CuPtFe₆ in P4/mmm was studied in vdW-DF-cx, where its net magnetic moment μ equals 1.9 μB per atom.
CoHfSi in F4̄3m was studied in DFT-PBEsol, where its net magnetic moment μ equals 0.1 μB per atom.
TaVO₄ in Cmc2₁ (under an applied pressure of 5 GPa) was studied in r2SCAN+rVV10, where its net magnetic moment μ equals 0.3 μB per atom.
Within DFT-PBEsol, TiN in P6₃/mmc (in the MoN lattice) is found to have a net magnetic moment μ of 0.1 μB per atom.
MnSe in R3̄m was studied in DFT (LDA), where its net magnetic moment μ equals 0.0 μB per atom.
Within DFT-PBEsol, V₂MoNbO₈ in Pmmm is found to have a net magnetic moment μ of 0.3 μB per atom.
cubic perovskite VSrO₃ ((110) biaxial strain, ε = -0.5%) was studied in DFT (LDA) (remark: doubtful), where its net magnetic moment μ equals 0.0 μB per atom.
Within DFT-PBE, Mn2As in P4/nmm (spins alternating (110) planes) is found to have a net magnetic moment μ of 0.4 μB per atom.
NbHf₂TiO₈ in Cmm2 ([001], [100] shear strain component = +1.5%) was studied in vdW-DF2, where its net magnetic moment μ equals 0.1 μB per atom.
Within LDA+U, VTiO₄ in Pc (+1.5% uniaxial deformation along [001]) is found to have a net magnetic moment μ of 0.2 μB per atom.
NbCrTiN₃ in Imm2 (under an applied pressure of 16 GPa) was studied in DFT-PBE, where its net magnetic moment μ equals 0.3 μB per atom.
FeY₂Ge₄O₁₂ in P1̄ was studied in DFT-r2SCAN, where its net magnetic moment μ equals 0.2 μB per atom.
MoWCo4 in F-43m was studied in DFT-PBEsol, where its net magnetic moment μ equals 0.3 μB per atom.
Within WC, Ni₆Fe₅Mn in P4/mmm is found to have a net magnetic moment μ of 1.4 μB per atom.
ZnCoO₃ in R3̄ (+1% uniaxial deformation along [0001]) was studied in PW91, where its net magnetic moment μ equals 0.2 μB per atom.
Within DFT-HSE06, an atomically thin sheet of VSTe is found to have a net magnetic moment μ of 0.3 μB per atom.
Within DFT-r2SCAN, MgCo6P4 in P-6m2 (on the lattice of MgRh6P4) is found to have a net magnetic moment μ of 0.3 μB per atom.
Ni₂₀B₆Sn₃ in Fm3̄m (+3% [111] uniaxial strain, lateral dimensions fixed) was studied in DFT-r2SCAN (remark: doubtful), where its net magnetic moment μ equals 0.0 μB per atom.
Ni₃PtCo₃Fe in Pmm2 (-1.2% uniaxial deformation along [010]) was studied in DFT-PBEsol, where its net magnetic moment μ equals 1.3 μB per atom.
In the lab, FeCo (Pm-3m) shows a saturation moment per atom of 2.4 μB (nearly complete atomic order). FeCo in P2₁/m was studied in TPSS, where its net magnetic moment μ equals 2.2 μB per atom.
Mn₃RbAs₅O₁₉ in Cm was studied in PBE+U, where its net magnetic moment μ equals 0.3 μB per atom.
RuCaO₂Se in P4/mmm (under an applied pressure of 10 GPa) was studied in DFT (LDA) (remark: doubtful), where its net magnetic moment μ equals 0.0 μB per atom.
NiCoFe₂ in P4/mmm ((001) biaxial strain, ε = +1%) was studied in DFT-PBEsol, where its net magnetic moment μ equals 1.6 μB per atom.
Within DFT-PBE, Ir4CoAl3 in P3m1 is found to have a net magnetic moment μ of 0.1 μB per atom.